DFT results

- CH3 adsorbed on Cu(111), lateral cell area: 0.9 nm²: rev-vdW-DF2 work function of the adsorbate-covered surface at 5.5 per nm² 4.05 eV, mean Bader charge per adsorbate at 5.5 per nm² -0.32 e, work function of the adsorbate-covered surface at 6.7 per nm² 4.08 eV, mean Bader charge per adsorbate at 6.7 per nm² -0.32 e, work function of the adsorbate-covered surface at 7.8 per nm² 4.29 eV, mean Bader charge per adsorbate at 7.8 per nm² -0.30 e
- S-covered Mo(110) at a coverage of 7.2 S atoms/nm², starting from the clean surface, A = 0.84 nm² per surface cell: RPBE//r²SCAN+rVV10 (remark: r2SCAN+rVV10 missed its lab check on level shifts) surface work function 4.93 eV, work function change relative to the unmodified surface 0.55 eV
- Al(CH3) adsorbed on Ir(111), lateral cell area: 1.03 nm²: rev-vdW-DF2 work function of the adsorbate-covered surface at 1.0 per nm² 5.30 eV, mean Bader charge per adsorbate at 1.0 per nm² 1.37 e, work function of the adsorbate-covered surface at 2.9 per nm² 4.83 eV, mean Bader charge per adsorbate at 2.9 per nm² 1.35 e, work function of the adsorbate-covered surface at 3.9 per nm² 4.70 eV, mean Bader charge per adsorbate at 3.9 per nm² 1.35 e
- Ru [P63/mmc], free-standing 1.71 nm thick (0001) film, 8 atomic layers, with 7.9 N atoms/nm² adsorbed in an ordered layer on the top face: RPBE on rescaled r²SCAN geometries (remark: this method missed its lab check on elements' work functions) work function Φ averaged over both faces 5.25 eV